First-principles data

- Ca2YNi4Ga2 (C2/m): r2SCAN unscreened plasma energy of free electrons 4.14 eV, least unscreened plasma energy over polarisations 3.06 eV, lowest plasmon 12.51 eV, plasmonic quality −ε1/ε2 at 633 nm 0.35, sunlight absorbed by an opaque piece 38 %, daylight through a 10 nm film 32 %
- La4As3Se (Pmmm): r²SCAN+rVV10 unscreened plasma energy of free electrons 3.26 eV, least unscreened plasma energy over polarisations 3.21 eV, lowest plasmon 1.04 eV, width of clear window above plasmon 0.37 eV, sunlight absorbed by an opaque piece 67 %, daylight through a 10 nm film 49 %
- Ta3Rh2Pt3 (Immm): r2SCAN unscreened plasma energy of free electrons 4.53 eV, least unscreened plasma energy over polarisations 3.18 eV, lowest plasmon 13.79 eV, sunlight absorbed by an opaque piece 39 %, daylight through a 10 nm film 15 %, width of hyperbolic range 0.00 eV
- La3Rh7P4 (C2/m, No. 12): r2SCAN unscreened plasma energy of free electrons 2.33 eV, least unscreened plasma energy over polarisations 2.24 eV, lowest plasmon 15.59 eV, sunlight absorbed by an opaque piece 48 %, daylight through a 10 nm film 25 %, width of hyperbolic range 0.00 eV